Calculated properties

1T-palladium ditelluride, substitutional platinum on the palladium site, 1 in every 9 substituted | r²SCAN | length of lattice vector a 4.069 Å | length of lattice vector c 5.242 Å | average of the 6 shortest interatomic distances from the doping site 2.699 Å | volumetric strain based on volume per atom 0.340 %
YbAl2Ge2, (0001)-oriented film, thickness t ≈ 14 Å | rMS-RPBEl (remark: doubtful) | density of states within about 0.2 eV of the Fermi energy 0.096 states/eV per atom
TaOsSb (110) surface (space group F-43m), d_slab = 10.9 Å | HSEsol | electron affinity χ 4.18 eV
Cu4InSb (space group F-43m), substitutional germanium on the antimony site, 1 in every 4 substituted | r²SCAN (remark: doubtful) | ΔE_sub -0.03 eV